Calculated properties

B2 Ru5 Ta3 (space group P4/mbm), cell and coordinates from the r²SCAN meta-GGA by r²SCAN+SOC + Boltzmann transport with a constant mean free path (remark: not checked against measurements) => transverse orbital magnetoresistance Δρ/ρ (averaged over three axes, with field times mean free path at 100 T nm) 1.7 %, transverse orbital magnetoresistance Δρ/ρ (averaged over three axes, with field times mean free path at 1000 T nm) 42 %, longitudinal orbital magnetoresistance Δρ/ρ (averaged over three axes, with field times mean free path at 100 T nm) 0.29 %, longitudinal orbital magnetoresistance Δρ/ρ (averaged over three axes, with field times mean free path at 1000 T nm) 11 %
Hf2 Ni3 Si4 (space group Cmce), after r2SCAN structural relaxation, unit cell with a < c < b by HSE06 + Boltzmann transport with a constant mean free path (remark: not checked against measurements) => transverse orbital magnetoresistance Δρ/ρ (averaged over three axes, with field times mean free path at 100 T nm) 1.7 %, transverse orbital magnetoresistance Δρ/ρ (averaged over three axes, with field times mean free path at 1000 T nm) 46 %, longitudinal orbital magnetoresistance Δρ/ρ (averaged over three axes, with field times mean free path at 100 T nm) 0.67 %, longitudinal orbital magnetoresistance Δρ/ρ (averaged over three axes, with field times mean free path at 1000 T nm) 13 %
Mg3Ni2Ga (space group Fd-3m), r2SCAN structure by PBEsol + Boltzmann transport with a constant mean free path (remark: not checked against measurements) => transverse orbital magnetoresistance Δρ/ρ (averaged over three axes, with field times mean free path at 100 T nm) 7.0 %, transverse orbital magnetoresistance Δρ/ρ (averaged over three axes, with field times mean free path at 1000 T nm) 99 %, longitudinal orbital magnetoresistance Δρ/ρ (averaged over three axes, with field times mean free path at 100 T nm) 4.1 %, longitudinal orbital magnetoresistance Δρ/ρ (averaged over three axes, with field times mean free path at 1000 T nm) 40 %
Pd4 Y3 (space group R-3), cell and coordinates from the r²SCAN meta-GGA by PBEsol + Boltzmann transport with a constant mean free path (remark: not checked against measurements) => transverse orbital magnetoresistance Δρ/ρ (averaged over three axes, with field times mean free path at 100 T nm) 3.2 %, transverse orbital magnetoresistance Δρ/ρ (averaged over three axes, with field times mean free path at 1000 T nm) 62 %, longitudinal orbital magnetoresistance Δρ/ρ (averaged over three axes, with field times mean free path at 100 T nm) 1.8 %, longitudinal orbital magnetoresistance Δρ/ρ (averaged over three axes, with field times mean free path at 1000 T nm) 30 %